DFT results

formula & system & functional & remark & C$_Q$(¹¹⁵In) [MHz] & ∫(ρ↑ − ρ↓) dV over the atom's Voronoi cell [electrons] \\
\hline
c-indium sesquioxide & (Mg$_{\mathrm{In}}$ + F$_{\mathrm{i}}$) complex, charge -1, spin 1/2, on the In site with 6 O at a mean 2.18 Å, about C1 symmetry, nucleus: In with 5 O at 2.12 to 2.20 Å and 1 F at 2.13 Å, 3.11 Å from the atom with the most spin & PBEsol on HSE06 geometries & a lower, rearranged state exists & 223 & -0.001 \\